Computed values

At the LAK level, orthorhombic cesium tin iodide (CsSnI3) [Pnma, #62] (remark: it relaxed far from the starting structure) shows an enthalpy of formation of -1.01 eV/atom.

In the lab, BaWO4 (I41/a) shows a formation enthalpy of -402 kcal/mol (298 K). At the HSE level, tetragonal barium tungstate shows an enthalpy of formation of -2.69 eV/atom.